Computed values

We ran r²SCAN on the point defect V_O^{0} in anatase titanium(IV) oxide in I41/amd (simulation box of 30 atoms) and found that its net spin magnetization integrated over the cell is 0.046 μ_B and its max. atomic spin moment ms is 0.009 μ_B.